{"formula": "wurtzite AlN doped with In (8.33% of all cation sites), with the dopants filling adjacent c-planes in sequence", "case": "stress-free, Al44In4N48 cell, single domain", "xc": "PBEsol", "remark": "not checked against measurements", "C11 [GPa]": 356, "C12 [GPa]": 131, "C13 [GPa]": 105, "C33 [GPa]": 347, "C44 [GPa]": 101}
{"formula": "wurtzite GaN with Gd on 8.33% of the cation sites", "case": "(0001) film at +1% biaxial strain, one quasi-random Ga44Gd4N48 cell, single domain", "xc": "LDA", "remark": "not checked against measurements", "C11 [GPa]": 308, "C12 [GPa]": 125, "C13 [GPa]": 106, "C33 [GPa]": 322, "C44 [GPa]": 87}
{"formula": "wurtzite Al0.67Sc0.33N with 16.7% Ga on the cation sublattice", "case": "(0001) film at -1% biaxial strain, one quasi-random Al24Sc16Ga8N48 cell, single domain", "xc": "LDA", "remark": "not checked against measurements", "C11 [GPa]": 312, "C12 [GPa]": 162, "C13 [GPa]": 141, "C33 [GPa]": 228, "C44 [GPa]": 87}
{"formula": "wurtzite GaN with 33.3% Gd on the cation sublattice", "case": "(0001) film at +3% biaxial strain, one quasi-random Ga32Gd16N48 cell, single domain", "xc": "r2SCAN+rVV10", "remark": "not checked against measurements", "C11 [GPa]": 204, "C12 [GPa]": 104, "C13 [GPa]": 101, "C33 [GPa]": 207, "C44 [GPa]": 70}
{"formula": "polar orthorhombic (Pca21) Hf0.5Zr0.5O2 with La on 18.8% of the cation sites and compensating vacancies on 4.69% of the O sites", "case": "stress-free, one quasi-random Hf13Zr13La6O61 cell, single domain, axis 1 the long one and 3 along the polarization as counted from fluorite", "xc": "PBEsol", "remark": "not checked against measurements", "C11 [GPa]": 304, "C22 [GPa]": 325, "C33 [GPa]": 322, "C23 [GPa]": 122, "C13 [GPa]": 111, "C12 [GPa]": 123}
{"formula": "wurtzite GaN with 50% In on the cation sublattice", "case": "stress-free, one quasi-random Ga24In24N48 cell, single domain", "xc": "HSE06", "remark": "not checked against measurements", "C11 [GPa]": 286, "C12 [GPa]": 121, "C13 [GPa]": 97, "C33 [GPa]": 301, "C44 [GPa]": 73}
{"formula": "polar orthorhombic (Pca21) Hf0.5Zr0.5O2 with Co on 3.12% of the cation sites and compensating vacancies on 1.56% of the O sites", "case": "stress-free, one quasi-random Zr16Hf15CoO63 cell, single domain, axis 1 the long one and 3 along the polarization as counted from fluorite", "xc": "HSE06", "remark": "not checked against measurements", "C11 [GPa]": 345, "C22 [GPa]": 396, "C33 [GPa]": 398, "C23 [GPa]": 128, "C13 [GPa]": 100, "C12 [GPa]": 130}
{"formula": "wurtzite AlN with Ca on 8.33% of the cation sites and Si on 8.33% of the cation sites", "case": "(0001) film at 0% biaxial strain, one quasi-random Al40Ca4Si4N48 cell, single domain", "xc": "PBEsol", "remark": "not checked against measurements", "C11 [GPa]": 331, "C12 [GPa]": 128, "C13 [GPa]": 109, "C33 [GPa]": 307, "C44 [GPa]": 96}
{"formula": "wz-GaN:Li,Zr with 2.08% Li and 4.17% Zr as percentages of all cation sites", "case": "stress-free, one quasi-random Ga45Zr2LiN48 cell, single domain", "xc": "PBEsol", "remark": "not checked against measurements", "C11 [GPa]": 321, "C12 [GPa]": 126, "C13 [GPa]": 98, "C33 [GPa]": 341, "C44 [GPa]": 85}
{"formula": "HfO2 (polar orthorhombic Pca2₁) doped with Sr on 6.25% of the cation sublattice and charge-balanced by vacancies on 3.12% of O sites", "case": "stress-free, one quasi-random Hf30Sr2O62 cell, single domain, axis 1 the long one and 3 along the polarization as counted from fluorite", "xc": "PBEsol", "remark": "not checked against measurements", "C11 [GPa]": 348, "C22 [GPa]": 345, "C33 [GPa]": 351, "C23 [GPa]": 116, "C13 [GPa]": 111, "C12 [GPa]": 136}
{"formula": "Hf0.5Zr0.5O2 (polar orthorhombic Pca2₁) doped with Cr on 6.25% of the cation sublattice and charge-balanced by vacancies on 1.56% of O sites", "case": "stress-free, one quasi-random Hf15Zr15Cr2O63 cell, single domain, axis 1 the long one and 3 along the polarization as counted from fluorite", "xc": "r2SCAN+rVV10", "remark": "not checked against measurements", "C11 [GPa]": 358, "C22 [GPa]": 389, "C33 [GPa]": 370, "C23 [GPa]": 128, "C13 [GPa]": 108, "C12 [GPa]": 145}
{"formula": "polar orthorhombic (Pca21) ZrO2 with uncompensated vacancies on 3.12% of the O sites", "case": "(111) film at 0% biaxial strain, Zr32O62 cell, single domain, axis 1 the long one and 3 along the polarization as counted from fluorite", "xc": "LDA", "remark": "not checked against measurements", "C11 [GPa]": 393, "C22 [GPa]": 374, "C33 [GPa]": 326, "C23 [GPa]": 123, "C13 [GPa]": 125, "C12 [GPa]": 167}